Computed values

[HSE06 on r²SCAN geometries] amorphous Ga-Zn oxide (Ga:Zn = 1:1), H atom (neighbours Ga at 1.61 Å (which has 3 O), Zn at 1.67 Å (3 O); nearest O at 2.42 and 2.56 Å) at an O vacancy holding one H (charge +1; as H on metal; the missing O was bonded to 2 Ga and 1 Zn; nearest metals Ga at 1.5 Å, Ga at 2.1 Å, Zn at 2.3 Å, Ga at 3.3 Å and Ga at 3.4 Å) (remark: such values missed their lab check, which had only other elements; a learned potential made the glass): quadrupole coupling C_Q of ²H = 0.079 MHz, field-gradient asymmetry η = 0.45
[r2SCAN] amorphous indium gallium zinc oxide with an atomic ratio of In:Ga:Zn = 1:4:1, H atom (neighbours Ga at 1.57 Å (which has 3 O), Ga at 1.81 Å (4 O); nearest O at 2.25 and 2.31 Å) at interstitial H (charge -1; as H on metal; nearest metals Ga at 1.6 Å, Ga at 1.8 Å, Zn at 2.8 Å, Ga at 3.1 Å and In at 3.2 Å) (remark: such values missed their lab check, which had only other elements; a learned potential made the glass; usually not the lowest form at this charge): quadrupole coupling C_Q of ²H = 0.088 MHz, field-gradient asymmetry η = 0.23
[LAK on r²SCAN geometries] amorphous indium gallium zinc oxide with an atomic ratio of In:Ga:Zn = 2:3:1, H atom (neighbours Ga at 1.62 Å (which has 3 O), In at 2.25 Å (5 O); nearest O at 2.54 and 2.78 Å) at an O vacancy holding one H (charge +1; as H on metal; the missing O was bonded to 1 In and 2 Ga; nearest metals Ga at 1.8 Å, In at 2.2 Å, Ga at 2.5 Å, Ga at 3.4 Å and Ga at 3.8 Å) (remark: such values missed their lab check, which had only other elements; a learned potential made the glass): quadrupole coupling C_Q of ²H = 0.072 MHz, field-gradient asymmetry η = 0.20
[LAK on r²SCAN geometries] amorphous oxide of In and Zn in the atomic ratio 2:1, H atom (of a hydroxyl; nearest O at 0.971 and 2.10 Å; its O has Zn at 2.03 Å (which has 5 O), Zn at 2.05 Å (4 O), Zn at 2.18 Å (6 O)) at interstitial H (charge -1; as a hydroxyl; nearest metals Zn at 2.4 Å, Zn at 2.5 Å, Zn at 2.5 Å, Zn at 2.6 Å and In at 3.0 Å) (remark: such values missed their lab check, which had only other elements; a learned potential made the glass; it may ionize in a larger cell; metals trap two of the electrons, and in HSE06 such forms are almost never as stable as charge +1): quadrupole coupling C_Q of ²H = 0.278 MHz, field-gradient asymmetry η = 0.06